First-principles data

r2SCAN+rVV10 gives the band of the O-H stretch of weakly hydrogen-bonded OH bonded to Si (2 modes per cell) at the reacting site after the step O-H* + Si(nPr)Cl3 → O-Si(nPr)Cl2* + HCl on Q³ α-cristobalite SiO2(101) surface (4.9 SiOH nm⁻²) (1.6 nm² cell) (remark: the product may have lower forms) an average length of the bonds undergoing the stretching vibration of 0.964 Å, an interatomic force constant along the bond axis, from the Cartesian Hessian of 48.1 eV/Å² and a H···Cl hydrogen bond distance of 2.45 Å.
rev-vdW-DF2 gives the band of the Si-N stretch of NH2 bonded to Si (mixed with the motion of the slab's own bonds; one mode per cell) at the reacting site after the step NH3(g) → NH2* + H* (at the two atoms of one dimer (bare Si and bare Si)) on bare Si(001) slab with the (2×1) reconstruction (2.4 nm² cell) (remark: the product may have lower forms) an average length of the bonds undergoing the stretching vibration of 1.735 Å.